When P diffusion in Ir (bulk) is calculated with RPBE (remark: the same calculation in r2SCAN missed its lab check), the migration energy of the P–vacancy pair on Ir sites is 1.40 eV.